DFT results

At the r²SCAN with spin–orbit coupling level, Rb₅LaO₄ (No. 59) shows a spin-splitting energy ΔE (VB) of 0.00 meV, a valence-band spin-splitting strength α_v of 0.00 eV Å, a spin splitting of the conduction band of 0.00 meV and a linear spin-splitting coefficient of the conduction band of 0.00 eV Å.
According to r²SCAN with spin–orbit coupling, Tl₄ZrS₄ (No. 2) has a spin-splitting energy ΔE (VB) of 0.00 meV, a valence-band spin-splitting strength α_v of 0.00 eV Å, a spin splitting of the conduction band of 0.00 meV and a linear spin-splitting coefficient of the conduction band of 0.00 eV Å.
At the r²SCAN with spin–orbit coupling level, Cs₂SiAs₂ (No. 72) shows a spin-splitting energy ΔE (VB) of 0.00 meV, a valence-band spin-splitting strength α_v of 0.00 eV Å, a spin splitting of the conduction band of 0.00 meV and a linear spin-splitting coefficient of the conduction band of 0.00 eV Å.
According to r²SCAN with spin–orbit coupling, AST zeolite SiO₂ (No. 225) has a spin-splitting energy ΔE (VB) of 0.00 meV, a valence-band spin-splitting strength α_v of 0.00 eV Å, a spin splitting of the conduction band of 0.00 meV and a linear spin-splitting coefficient of the conduction band of 0.00 eV Å.
According to r²SCAN with spin–orbit coupling, Mg3IrH5 (C2) has a spin-splitting energy ΔE (VB) of 0.00 meV and a spin splitting of the conduction band of 0.00 meV.
At the r²SCAN with spin–orbit coupling level, Al₂Se₂BrCl (No. 8) shows a spin-splitting energy ΔE (VB) of 0.00 meV, a valence-band spin-splitting strength α_v of 0.14 eV Å and a spin splitting of the conduction band of 0.00 meV.
According to r²SCAN with spin–orbit coupling, AsS₂ (No. 4) has a spin-splitting energy ΔE (VB) of 0.00 meV and a spin splitting of the conduction band of 1 meV.
According to r²SCAN with spin–orbit coupling, C₁₈H₁₀N₂O₂S₂ (No. 9) has a spin-splitting energy ΔE (VB) of 0.00 meV and a spin splitting of the conduction band of 0.00 meV.
According to r²SCAN with spin–orbit coupling, tetragonal tungsten bronze K₂YNb₅O₁₅ has a spin-splitting energy ΔE (VB) of 0.00 meV, a valence-band spin-splitting strength α_v of 0.00 eV Å, a spin splitting of the conduction band of 0.00 meV and a linear spin-splitting coefficient of the conduction band of 0.00 eV Å.
At the r²SCAN with spin–orbit coupling level, MgSn₂Br₆ (No. 12) shows a spin-splitting energy ΔE (VB) of 0.00 meV, a valence-band spin-splitting strength α_v of 0.00 eV Å, a spin splitting of the conduction band of 0.00 meV and a linear spin-splitting coefficient of the conduction band of 0.00 eV Å.
At the r²SCAN with spin–orbit coupling level, LiZnGaF6 (P42nm) shows a spin-splitting energy ΔE (VB) of 0.00 meV and a spin splitting of the conduction band of 0.00 meV.
According to r²SCAN with spin–orbit coupling, LuTaO₄ (No. 14) has a spin-splitting energy ΔE (VB) of 0.00 meV, a valence-band spin-splitting strength α_v of 0.00 eV Å, a spin splitting of the conduction band of 0.00 meV and a linear spin-splitting coefficient of the conduction band of 0.00 eV Å.
At the r²SCAN with spin–orbit coupling level, Ca2PaN3 (Immm) shows a spin-splitting energy ΔE (VB) of 0.00 meV, a valence-band spin-splitting strength α_v of 0.00 eV Å, a spin splitting of the conduction band of 0.00 meV and a linear spin-splitting coefficient of the conduction band of 0.00 eV Å.
According to r²SCAN with spin–orbit coupling, LiTiO(AsO₄) (No. 62) has a spin-splitting energy ΔE (VB) of 0.00 meV, a valence-band spin-splitting strength α_v of 0.00 eV Å, a spin splitting of the conduction band of 0.00 meV and a linear spin-splitting coefficient of the conduction band of 0.00 eV Å.
At the r²SCAN with spin–orbit coupling level, Tl3Cd2I7 (Pbam) shows a spin-splitting energy ΔE (VB) of 0.00 meV, a valence-band spin-splitting strength α_v of 0.00 eV Å, a spin splitting of the conduction band of 0.00 meV and a linear spin-splitting coefficient of the conduction band of 0.00 eV Å.
According to r²SCAN with spin–orbit coupling, MgTeO₄ (No. 14) has a spin-splitting energy ΔE (VB) of 0.00 meV, a valence-band spin-splitting strength α_v of 0.00 eV Å, a spin splitting of the conduction band of 0.00 meV and a linear spin-splitting coefficient of the conduction band of 0.00 eV Å.
At the r²SCAN with spin–orbit coupling level, LiBaScF₆ (No. 163) shows a spin-splitting energy ΔE (VB) of 0.00 meV, a valence-band spin-splitting strength α_v of 0.00 eV Å, a spin splitting of the conduction band of 0.00 meV and a linear spin-splitting coefficient of the conduction band of 0.00 eV Å.
At the r²SCAN with spin–orbit coupling level, Sr3CaHf4O12 (Pm) shows a spin-splitting energy ΔE (VB) of 0.00 meV, a valence-band spin-splitting strength α_v of 0.11 eV Å, a spin-orbit split-off energy of the conduction band of 0.25 eV, a spin splitting of the conduction band of 0.00 meV and a linear spin-splitting coefficient of the conduction band of 0.07 eV Å.
According to r²SCAN with spin–orbit coupling, SrMg₃TiN₄ (No. 8) has a spin-splitting energy ΔE (VB) of 2 meV and a spin splitting of the conduction band of 19 meV.
According to r²SCAN with spin–orbit coupling, Li₂CaZrCl₈ (No. 2) has a spin-splitting energy ΔE (VB) of 0.00 meV, a valence-band spin-splitting strength α_v of 0.00 eV Å, a spin splitting of the conduction band of 0.00 meV and a linear spin-splitting coefficient of the conduction band of 0.00 eV Å.
According to r²SCAN with spin–orbit coupling, Cu₂ZrTe₂Se (No. 12) has a spin-splitting energy ΔE (VB) of 0.00 meV, a valence-band spin-splitting strength α_v of 0.00 eV Å, a spin splitting of the conduction band of 0.00 meV and a linear spin-splitting coefficient of the conduction band of 0.00 eV Å.
At the r²SCAN with spin–orbit coupling level, In₅Se₅Br (No. 31) shows a spin-splitting energy ΔE (VB) of 56 meV and a spin splitting of the conduction band of 23 meV.
According to r²SCAN with spin–orbit coupling, Pb2(SO4)F2 (C2/c) has a spin-splitting energy ΔE (VB) of 0.00 meV, a valence-band spin-splitting strength α_v of 0.00 eV Å, a spin splitting of the conduction band of 0.00 meV and a linear spin-splitting coefficient of the conduction band of 0.00 eV Å.
At the r²SCAN with spin–orbit coupling level, BaCdB₂O₅ (No. 5) shows a spin-splitting energy ΔE (VB) of 19 meV and a spin splitting of the conduction band of 0.00 meV.